DFT results

crystal & symmetry & system & method & remark & energy released on relaxing charge state +1 from the equilibrium geometry of charge state 0 to its own [eV] & Huang–Rhys factor for lattice relaxation after the charge-state change 0 → +1, evaluated in charge state +1 & effective phonon energy ħΩ in charge state +1, along the +1/0 configuration coordinate [meV] & energy released on relaxing charge state 0 from the equilibrium geometry of charge state +1 to its own [eV] & Huang–Rhys factor for lattice relaxation after the charge-state change +1 → 0, evaluated in charge state 0 & effective phonon energy ħΩ in charge state 0, along the +1/0 configuration coordinate [meV] \\
\hline
wurtzite aluminum nitride & No. 186 & cadmium replacing aluminum (CdAl), spin-polarized, total moment 2 μB at charge state +1 and 1 μB at charge state 0 & HSE06 & such values missed their lab check & 0.47 & 8.1 & 44 & 0.51 & 8.1 & 49 \\